First-principles data

- LiBiCl4 in #12: PBE+D3(BJ) shear modulus (VRH average) 8.94 GPa, isotropic Young's modulus in the Voigt–Reuss–Hill (VRH) scheme 22.76 GPa, isotropic Poisson ratio (VRH) 0.273
- HfTiGeSi3 in C2: LAK near-Fermi-level density of states (DOS, window half-width ≈ 0.4 eV) 0.307 states/eV per atom
- CuAl2-type AgIn2: GGA-PBEsol near-Fermi-level density of states (DOS, window half-width ≈ 0.2 eV) 0.418 states/eV per atom
- WMoN2 in I4mm: PET-OMat-S (machine-learned potential) shear modulus (VRH average) 111.1 GPa, isotropic Young's modulus in the Voigt–Reuss–Hill (VRH) scheme 286.5 GPa, second-order elastic constant C11 527.1 GPa, second-order elastic constant C12 220.4 GPa, second-order elastic constant C13 130.4 GPa, second-order elastic constant C33 235.3 GPa
- Ti2GaAs3 in P-6m2, (11-20) surface, 5.4 Å film: GGA-PBE near-Fermi-level density of states (DOS, window half-width ≈ 0.2 eV) 0.497 states/eV per atom
- carbon, P_C in a sheet, 1 in 32: HSE calculated energy gap between occupied and unoccupied states 0.779 eV, total spin magnetic moment of the cell 1 μ_B, max. atomic spin moment m_s 0.109 μ_B
- Ag6InSn in #123, Zn_Sn, 1 in 4: GGA-PBE (remark: doubtful) near-Fermi-level density of states (DOS, window half-width ≈ 0.4 eV) 0.308 states/eV per atom
- Sc3GaO6 in #148: MACE-MPA-0 (machine-learned potential) Sc2O3–Ga2O3 mixing energy (R-3 endmembers as reference) 25.14 meV per atom
- LaY2LuO6 in P3m1, (11-20) surface, 3.7 Å film: r²SCAN EA 1.39 eV
- WMoSe3S, sheet: optB86b-vdW (remark: doubtful) EA 3.83 eV
- GeSb2Se4 in #160, nanosheet, 1 layer: HSE (remark: doubtful) calculated direct gap E_g,dir 0.630 eV
- palladium diselenide in #205, Co_Pd, 1 in 8: GGA-PBE (remark: doubtful: it includes the strain energy of another functional's geometry) substitutional energy 0.17 eV
- (10-10) NbMn surface in #166, 5.2 Å film: MACE-MPA-0 (machine-learned potential) surface energy σ 1.34 J/m^2
- (010) lutetium(III) selenide surface in #71, 5.5 Å film: r²SCAN VBM depth below vacuum 5.99 eV
- AlGa2B3N3As3 in #189: PBE+D3(BJ) hole effective mass (harmonic mean over directions) 0.190 mₑ, shear modulus (VRH average) 43.62 GPa, isotropic Young's modulus in the Voigt–Reuss–Hill (VRH) scheme 110.0 GPa, max. Γ phonon freq. (computed cell) 924.9 cm-1, isotropic Poisson ratio (VRH) 0.261
- In2Ga2As3Sb in #8: HSEsol (remark: doubtful: the step to a band edge, which was taken from another method's bands, may not hold here) calculated band gap 0.00 eV
- (010) PZT 50/50 surface in #38, 12.0 Å film: GGA-PBE VBM depth below vacuum 5.29 eV
- (11-20) Ga3PAs2 surface in #156, 3.9 Å film: GGA-PBEsol nearest-neighbor distance averaged over all atoms 2.346 Å, slab thickness between the outermost nuclei 2.565 Å, shortest interatomic distance 2.287 Å
- CdMg2ZnTe4 in Cm: MS2 calculated largest E_g near the Fermi energy 1.753 eV, calculated energy gap between occupied and unoccupied states 1.753 eV
- palladium monosilicide in #59: vdW-DF calculated band gap 0.00 eV; vs observed: PdSi (B31, Pnma): band gap = 0 eV (a metal, no gap)
- PbCaZrTiO6 in I-4: r²SCAN ρ_calc 6.318 g/cm^3, nearest-neighbor distance averaged over all atoms 2.095 Å, length of lattice vector a 5.588 Å, cell length c 8.120 Å, average distance from Ti to its 6 nearest neighbors 1.969 Å, average distance from Zr to its 6 nearest neighbors 2.089 Å
- (010) tantalum(V) oxide surface in #65, 6.4 Å film: LDA EA 4.06 eV; vs observed: Ta2O5 (phase not stated): electron affinity = 3.3 eV
- (110) half-Heusler TaFeSb surface, 14.7 Å film: SCAN (remark: doubtful: it includes the strain energy of another functional's geometry) surface energy σ 2.36 J/m^2
- HfZrH4 in #74: GGA-PBE near-Fermi-level density of states (DOS, window half-width ≈ 0.4 eV) 0.232 states/eV per atom